First-principles data

CdO4V2 (space group I4_1/a, no. 88) was studied in r2SCAN+U, where its magnetic moment equals 0.00 μB/atom. AlCs2F5HO (space group P2, no. 3) was studied in r2SCAN+rVV10, where its magnetic moment equals 0.00 μB/atom. NaO3V (space group R3c, no. 161) was studied in r²SCAN, where its magnetic moment equals 0.00 μB/atom. Within GGA-PBEsol, Nb2CH (space group P-3m1, no. 164) is found to have a magnetic moment of 0.00 μB/atom. Zn3Zr2TiN6 (space group P31m) was studied in r²SCAN, where its magnetic moment equals 0.00 μB/atom. Within r²SCAN, O3SrTc (space group P6_3/mmc, no. 194) (remark: the magnetic order is undecided) is found to have a magnetic moment of 0.00 μB/atom. Within r²SCAN, Hf3N4Sc (space group Pm-3m, no. 221) is found to have a magnetic moment of 0.00 μB/atom. CdCs2Se4Si (space group C2/c, no. 15) was studied in r2SCAN+rVV10, where its magnetic moment equals 0.00 μB/atom. Within r2SCAN+rVV10, Pt2S5 (space group Pmmm, no. 47) is found to have a magnetic moment of 0.00 μB/atom. Within r²SCAN, Cu3Hf2Li5O12Ti2 (space group C2, no. 5) is found to have a magnetic moment of 0.00 μB/atom. Within HSE, ZnMn2TaON3 (space group Cm) is found to have a magnetic moment of 0.00 μB/atom. BaCsSb (space group P6_3/mmc, no. 194) was studied in r²SCAN, where its magnetic moment equals 0.00 μB/atom. Within r2SCAN+rVV10, MgMoO6Te (space group P2_12_12, no. 18) is found to have a magnetic moment of 0.00 μB/atom. ScRhO3 (space group R3c) was studied in r²SCAN, where its magnetic moment equals 0.00 μB/atom. Within r²SCAN, ErSSi (space group P3m1, no. 156) (remark: 4f moments left out) is found to have a magnetic moment of 0.00 μB/atom. Ca2In2N (space group R-3m, no. 166) was studied in r2SCAN+rVV10, where its magnetic moment equals 0.00 μB/atom.